Calculated properties

crystal  system  theory  remark  transition level ε(0/2+) measured down from the CBM [eV]  CTL (+2/0) depth from the CBM, including any downhill hop at each charge [eV]  +2/0 transition level below the conduction band, with both charges kept at one site [eV]
V_O in a-InGaZnO4 (cooling rate 3 K/ps)  6-site average, local environment of the O site: 1 In, 1 Ga, 2 Zn  HSE06  a learned potential made the glass; not checked against measurements; the RPA puts such levels lower in energy; leaves out sites that trap nothing; some of its traps are shallow in r2SCAN, and may ionise in a larger cell  0.00  -0.13  0.03